Computed values

| formula | system | theory | remark | EB(Hf 4f7/2) − EB(substrate Hf 4f7/2) [eV] |
|---|---|---|---|---|
| am-HfO₂ with a surface OH concentration of 6.7 per nm² | surface Hf atom (bonded to 6 O, and to Cl of the adsorbate; 1.3 Å below the adsorbate-free surface's top heavy atom) beside reacted SiMe2Cl2 (split into C2H6ClSi (on O) and Cl (on Hf)), adsorbed at a surface density of 0.84 × 10¹⁴ per cm² | HSE06 ΔSCF on r2SCAN+rVV10 geometries | its lab check passed, but had no case like this; one small patch, and a learned potential made the glass; other products may be lower; less sure for a transition metal in a compound | 0.95 |